DFT results

crystal  system  theory  remark  activation barrier (from the adsorbed state) [eV]  transition-state energy (relative to the separated reactants) [eV]
a-SiO$_{2}$ with 4.1 OH/nm²  etch step (*O)2Si(OH)2 + H2O(g) → (*O)Si(OH)3 + *OH (H2O breaking the Si-O back bond), site with one Si atom initially bonded to four O atoms (1.60, 1.63, 1.64, 1.64 Å), 1.45 nm² surface cell  ωB97M-V//r2SCAN+rVV10 with a CCSD(T) cluster correction  r2SCAN+rVV10 missed its lab check on barriers; a higher saddle may lie on the way; one patch of a glass that a learned potential made; one site of one small amorphous model; the surface is metastable, as it has a lower form  1.42  0.85
Si(100)-(2×1) with two H per dimer, one on each dimer atom  reaction Si-H* + SiH4 → Si-SiH3* + H2, slab cell with a surface area of 1.18 nm²  optB88-vdW//r2SCAN+rVV10  r2SCAN+rVV10 missed its lab check on barriers  2.57  2.30